barium zirconium tin oxide (Ba3ZrSn2O9) (No. 164) by PET-MAD-S 1.6 (machine-learned potential) → elastic constant C44 106.5 GPa, Poisson's ratio (Hill average) 0.229, longitudinal speed of sound in a polycrystal 6.536 km/s, transverse speed of sound in a polycrystal 3.877 km/s, elastic Debye temperature 525.9 K